Computed values

adsorbate-free Ir(111), surface Ir atom (bonded to 9 Ir, and to 2 Si of the adsorbate; 0.1 Å above the adsorbate-free surface's top heavy atom) beside reacted Si2H6 (split into H2Si2 (on Ir) and 4 × H (on Ir)), surface coverage 0.98 nm⁻² by r2SCAN ΔSCF on r2SCAN+rVV10 geometries (remark: its lab check passed, but had no case like this; other products may be lower) => Ir 4f7/2 core-level binding energy relative to EF (calibrated against one experimental peak) 60.67 eV, XPS chemical shift of Ir 4f7/2 from the substrate component -0.13 eV, initial-state contribution to the Ir 4f7/2 core-level shift relative to the substrate peak -0.36 eV, ΔBE_final(Ir 4f7/2) vs. substrate peak 0.23 eV